Simulation summary

Calculations on ordered Li₂MgGe₀.₅Si₁.₅Te₂S₄ in P1 with the study of doping limits (r2SCAN, against HSE06's band edges) yield an n-type doping limit below the conduction band minimum of 0.89 eV, a p-type doping limit above the VBM of 0.77 eV and a lower of the n-type and p-type doping limits of 0.77 eV. With r²SCAN, we obtain for Pb₂₆CsHSe₂₆ in Fm-3m a density of 7.86 g/cc, a formation energy with respect to competing phases of 29 meV atom⁻¹ and a cohesion energy of 3.28 eV atom⁻¹.